DFT results

Formula	Symmetry	System	Functional	Calculated Eg [eV]	lab value
trigonal Sn3PtS6Se2	P3m1, trigonal	-	HSE06 hybrid DFT	0.99	-
tetragonal IrRu2	I4/mmm, tetragonal	-	HSE06 hybrid DFT	0.00	-
trigonal NaCu3SSe	P3m1, trigonal	-	HSE03	1.86	-
rhombohedral WS2	-	[11-20] axis strained by +3.6%, remaining dimensions unchanged	HSE06+D3(BJ)	1.33	unstrained WS2 (3R, R3m): optical gap = 2.07 eV
cubic Zn4SnGeO8	F-43m, cubic	-	DFT (PBEsol)	0.88	-
Zr4LiAg	P4/mmm	-	HSE06 hybrid DFT	0.00	-
cubic Ti2WNi	Fm-3m, cubic	[001] axis strained by +1.5%, remaining dimensions unchanged	HSEsol+SOC	0.00	-
orthorhombic MoCo2	Cmcm, orthorhombic	under 20 GPa	DFT-LDA	0.00	-
rhombohedral Sb2Ga2AlN5	R3m, rhombohedral	-	HSE06 hybrid DFT	0.00	-
antifluorite Na2Se	Fm-3m, cubic	-	PBEsol+D3	1.90	-
AgZn2I5	P1	-	DD-PBE0	4.08	-
trigonal CuAlSe2	P3m1, trigonal	-	HSE06 hybrid DFT	0.16	CuAlSe2 (chalcopyrite, I-42d): band gap = 2.67 eV
orthorhombic MgNiTh2N4	Pmm2, orthorhombic	sheared by +3% between the [001] and [100] axes	DFT (PBEsol)	0.00	-
orthorhombic W5Ag	Cmmm, orthorhombic	biaxially strained by -1% in the (001) plane	BEEF-vdW	0.00	-
rhombohedral Hf3TiN3	R3m, rhombohedral	-	HSEsol	0.00	-
monoclinic PdGeS4	C2/m, monoclinic	-	r2SCAN+D3(BJ)	0.68	-
tetragonal AgInCl4	I-4, tetragonal	under 3 GPa	HSE06 hybrid DFT	3.84	-
rhombohedral La4Hg3Ga	R-3m, rhombohedral	-	r2SCAN+SOC	0.00	-
NbZr3CN3	Pmm2	-	DFT (PBEsol)	0.00	-
cubic Lu3Al	Pm-3m, cubic	-	DFT-LDA	0.00	-
monoclinic Rb3BAs2	C2/c, monoclinic	under 3 GPa	PBEsol0	2.98	-
orthorhombic K5H4Cl	Immm, orthorhombic	at the lattice parameters of Rb5H4Cl	DD-PBE0	6.26	-
tetragonal TiWMo2Si8	P4/mmm, tetragonal	-	rev-vdW-DF2	0.00	-
rhombohedral Ga2Al3P5	R3m, rhombohedral	under 4 GPa	HSE06 hybrid DFT	2.10	-
monoclinic Bi2Ge2O7	C2/m, monoclinic	at the lattice parameters of Bi2Si2O7	r2SCAN+D3(BJ)-ATM	2.44	-
Ca3YLu2Ir6	Cmmm	-	HSE12	0.00	-
ScZrTi2P2	I4mm	-	HSE06 hybrid DFT	0.00	-
cubic Ga4N3P	P-43m, cubic	-	MVS	0.30	-
rhombohedral LuBiO3	R-3, rhombohedral	under 6 GPa	WC	2.46	-
cubic PdNiIn2	Fm-3m, cubic	-	r2SCAN meta-GGA	0.00	-
tetragonal Pd5AlGe	P4/mmm, tetragonal	at the lattice parameters of Pd5SnGe	vdW-DF3-opt2	0.00	-
tetragonal MgCu2GeSe4	I-42m, tetragonal	uniaxial strain ∥ [001]: +3%	HSE06 hybrid DFT	1.24	-